{"compound": "amorphous Si3N4", "system": "P on N's site", "method": "HSE06", "remark": "this method missed its lab check in oxides; a learned potential made the glass", "σ of the vertical level E − E_V over sites, q = +1 → 0 [eV]": 0.57}
{"compound": "amorphous Si4O5N2", "system": "As on Si's site", "method": "HSE06", "remark": "this method missed its lab check in oxides; a learned potential made the glass; HSE06 spreads holes too much in silica; only 3 of 6 sites gave a value", "σ of the vertical level E − E_V over sites, q = -1 → 0 [eV]": 0.41}
{"compound": "amorphous TiO2", "system": "interstitial Ag", "method": "HSE06", "remark": "this method missed its lab check; a learned potential made the glass; often inside a band", "σ of the vertical level E − E_V over sites, q = +2 → +3 [eV]": 0.15}
{"compound": "amorphous Ga2O3", "system": "F on O's site", "method": "HSE06", "remark": "this method missed its lab check; a learned potential made the glass; only 2 of 6 sites gave a value", "σ of the vertical level E − E_V over sites, q = 0 → +1 [eV]": 0.49}